Formula; Symmetry; Case; Functional; Remark; Result
Hf2TiSe3S3; P1; at 6 GPa; PET-OMAD-S+D3(BJ) (machine-learned potential); -; lowest optical phonon at the zone centre (negative if imaginary) 74.06 cm⁻¹
CdAl₄As₄Se; R3m, #160; -; PBEsol; -; static permittivity 11.6
Eu4CdSTe4; R3m; -; PET-OMat-S (machine-learned potential); without LO-TO splitting; top optical phonon 187 cm-1
Na₂CuAs; Cmcm, #63; -1% uniaxial strain along [001]; PBEsol; -; "energy relative to the unstrained cell 0.337 meV/atom; uniaxial stress, positive in tension -0.529 GPa"
Cu₂HgSnTe₄; I-42m, #121; +0.75% biaxial strain in the (001) plane; PBEsol; -; lowest optical phonon at the zone centre (negative if imaginary) 36.30 cm⁻¹
In4AlP4Sb; Imm2; +1.5% uniaxial strain along [010], other dimensions held; PET-OMAD-S (machine-learned potential); without LO-TO splitting; top optical phonon 382 cm-1
SnMoS2Se2; P-6m2; -; optB86b-vdW; -; volume 21.3 Å³/atom
SrYAl4; F-43m; -; OFR2; -; density of states within about 0.2 eV of the Fermi level 0.570 states/eV per atom
P₂SSe₂; R-3m, #166; -; MACE-MPA-0+D3(BJ) (machine-learned potential); -; energy of formation 0.06 eV/atom
Hf₂SnN MAX phase; -; -; HSE06; -; volume 16.6 Å³/atom
V3Mo3Sn2; R32; -; PBEsol; -; bulk modulus 209 GPa
BaSr₅SSe₃Te₂; Cm, #8; -; AM05; doubtful: it includes the strain energy of another functional's geometry; energy of formation -1.91 eV/atom
TiCoSi; P-62m, #189; -; SCAN; doubtful: it includes the strain energy of another functional's geometry; energy of formation -0.77 eV/atom
Cu₂InAlSe₄; I-4, #82; +1.5% biaxial strain in the (001) plane; r²SCAN; -; theoretical smallest direct gap 0.635 eV
MgCaNi₂P₂; P-3m1, #164; -; r²SCAN; -; "density 4.433 g/cm³; mean distance to the nearest neighbour 2.458 Å; lattice constant a 3.952 Å; lattice constant c 6.749 Å; mean distance from the Ca site to its 14 nearest neighbours 3.125 Å"
Rh₂Sb; Fm-3m, #225; -; r²SCAN; -; energy of formation -0.38 eV/atom
Sc₂HfAlN; P4/mmm, #123; -; HSE06; -; theoretical band gap 0.00 eV
Ni4BiP3Te4; P3m1; -; rVV10; -; volume 21.1 Å³/atom
RbPbSbBr5Cl; P1; -; r²SCAN; -; energy of formation -1.26 eV/atom
FrK₂TaO₄; I-42m, #121; -; HISS; -; elastic Debye temperature 177.4 K
AlB2-type ZrB2; P6/mmm; -; PBEsol; without LO-TO splitting; top optical phonon 793 cm-1
MgBe2HgTe4; P-42m; -; PBEsol; -; bulk modulus 48 GPa
Mo2Ir; I4/mmm; -; PBEsol; -; "density of states within about 0.2 eV of the Fermi level 0.571 states/eV per atom; mean Fermi velocity 5.502 10⁵ m/s; Drude plasma energy (mean over directions) 6.341 eV; Drude plasma energy (in the basal plane) 6.657 eV; Drude plasma energy (along c) 5.657 eV; resistivity times mean free path, ρλ (mean over directions) 8.803 10⁻¹⁶ Ω m²"
RbNaAuBi; Ama2, #40; -; r²SCAN+D4; -; theoretical band gap 0.95 eV
Ca₂La₂Zn; Cmcm, #63; -; HSE06; -; volume 34.8 Å³/atom
Pd₄InGaAl₄; C2/m, #12; -3% uniaxial strain along [001]; HSE06; -; volume 16.5 Å³/atom
Rb₅TlC₂O₆F₂; Pm, #6; -; PBEsol; -; volume 18.5 Å³/atom
Hg2ZnSeTe2; Imm2; at 3 GPa; Stillinger-Weber (force field); -; lowest optical phonon at the zone centre (negative if imaginary) 46.38 cm⁻¹
Ca₃Al₂Se₆; R3, #146; -; PET-OMat-S (machine-learned potential); -; "elastic constant C11 27.25 GPa; elastic constant C12 18.13 GPa; elastic constant C13 10.59 GPa; elastic constant C33 44.36 GPa; elastic constant C44 7.19 GPa; highest zone-centre vibration of the computed cell 389.7 cm⁻¹"
MgB2SeS3; Cm; +0.75% biaxial strain in the (100) plane; PET-OMat-S+D3(BJ) (machine-learned potential); without LO-TO splitting; top optical phonon 762 cm-1
GaAlAs₂; Pmn2₁, #31; -; LDA; -; theoretical smallest direct gap 1.051 eV
Sc₂Se₂Te; Immm, #71; -; CAM-B3LYP; -; theoretical band gap 4.06 eV